luzonite Cu3AsS4; r2SCAN+rVV10; mass density: 4.57 g/cm³; decomposition energy (negative if stable): 23 meV per atom; cohesive energy E_c: 3.76 eV per atom [experimental value: density 4.478 g/cm³ (luzonite, X-ray density)]
rhombohedral Ag2Se (R32, No. 155); PBE; mass density: 4.45 g/cm³; decomposition energy (negative if stable): 97 meV per atom; cohesive energy E_c: 2.55 eV per atom [experimental value: Ag2Se (P212121): density 8.216 g/cm³ (288 K), cohesive energy 2.91 eV per atom (heats of formation)]
monoclinic Ca2RhRuO6 (C2/m, No. 12); r2SCAN; mass density: 5.67 g/cm³; decomposition energy (negative if stable): 28 meV per atom; cohesive energy E_c: 5.29 eV per atom; DOS(E_F): 0.27 per eV per atom
tetragonal Co2PdPt (I-4, No. 82); r2SCAN; mass density: 13.14 g/cm³; decomposition energy (negative if stable): 86 meV per atom; cohesive energy E_c: 4.82 eV per atom; DOS(E_F): 0.81 per eV per atom